Formula, System, Functional, Remark, net Rh deposition per ALD cycle at 400 °C [atoms/nm²]
"thermal ALD of Rh on Rh(100) from Rh(acac)(CO)2, then HCOOH", "doses: 10 Pa for 2 s then 100 Pa for 10 s, with 5 s purges, acac: acetylacetonate", a mean-field microkinetic model on rev-vdW-DF2 (worse than guessing on published processes), "this model missed its lab check; the model has no sink for the precursor's carbon, so any that stays limits growth; saturation is unsure, as dense layers rebuild the surface; self-limited growth", 3.0